Sc2Rh4InAl in P4/mmm was studied in BEEF-vdW, where its density of electronic states g(E) within roughly 0.4 eV on either side of the Fermi level equals 0.342 states/eV per atom.

Al2AuMg8 in Immm, no. 71 was studied in r2SCAN, where its E_form equals -0.12 eV atom⁻¹.

Within r2SCAN, Zn substituting for Co (site 2 of 3) in La2Co5B4 in Fmmm (1 in 15) is found to have a density of electronic states g(E) within roughly 0.4 eV on either side of the Fermi level of 0.456 states/eV per atom.

Within r2SCAN, Ir4Fe in C2/m, no. 12 is found to have a unit-cell edge length a of 8.495 Å, a b lattice parameter of 3.830 Å and a lattice constant c of 6.013 Å.

Within N12, InGa2Al4P7 in Imm2 is found to have a calculated widest band gap in the vicinity of the Fermi level of 1.697 eV and a calculated energy gap between occupied and unoccupied states of 1.697 eV.

Within BEEF-vdW, neutral H_i in UBC in Cmcm, no. 63 (simulation box of 24 atoms) is found to have a density of electronic states g(E) within roughly 0.4 eV on either side of the Fermi level of 1.261 states/eV per atom.

Sb_Se (site 4 of 4) in Pb4Mg3S3Se4 in Cm, no. 8 (on 1 of 12 sublattice sites) was studied in r²SCAN+rVV10 (remark: doubtful: the moment doesn't fit the electron count, so bands are partly filled on this k-mesh), where its total magnetization of the cell equals 0.556 Bohr magnetons and its maximum spin magnetic moment on a single atom equals 0.127 Bohr magnetons.

A thin film exposing the (101) face of Mn2WTa3 (~12 Å slab cut parallel to {310} of the cubic parent structure, with Cr occupying the outermost Mn sites) was studied in HSE06, where its calculated bandgap equals 0.00 eV.

Nb_Hf (site 1 of 2) in ordered Hf0.75Zr0.25C in P4/mmm, no. 123 (on 1 of 12 sublattice sites) was studied in r2SCAN, where its unit-cell edge length a equals 3.286 Å, its lattice constant c equals 9.292 Å, its average bond length at the dopant site (6 nearest neighbors) equals 2.286 Å and its volume change per atom equals -0.734 %.

Within HSE06, neutral Ag_Pt in AgPtY2 in P4/mmm, no. 123 (32-site supercell, all Δμ = 0 relative to the elemental phases) (remark: doubtful: it includes the strain energy of another functional's geometry) is found to have a formation energy of 2.00 eV.

ordered Rb2Cd0.5Zn0.5Sn in C2/m, no. 12 was studied in PBEsol, where its G_VRH equals 6.72 GPa, its polycrystalline Young's modulus (Hill) equals 17.32 GPa and its VRH Poisson's ratio equals 0.289.

Within PBEsol, a thin film exposing the (10-10) face of Zr2HfC3 (~11 Å slab cut parallel to {211} of the cubic parent structure, with Si occupying the outermost C sites) is found to have a density of electronic states g(E) within roughly 0.2 eV on either side of the Fermi level of 0.403 states/eV per atom.